Crystal & Symmetry & Method & Volume [Å³/atom] \\
\hline
C14H9N2Cl & P21 & r2SCAN+D4 & 10.2 \\
In$_3$CuP$_2$S$_2$ & P$\bar{4}$m2, tetragonal & r2SCAN+rVV10 & 23.2 \\
Fe9Ti7O24 & P1 & r2SCAN+U & 10.5 \\
ZrCuKSe$_3$ & Cmcm, orthorhombic & HSE06 & 24.6 \\
cubic antiperovskite BiSr$_3$N & - & r²SCAN & 28.5 \\
PZT 20/80 & Cmm2, orthorhombic & r2SCAN+rVV10 & 13.1 \\
stannite-type CoCu$_2$GeSe$_4$ & - & r²SCAN & 21.3 \\
Sr2Ga2O5 & Pbca & r²SCAN & 14.3 \\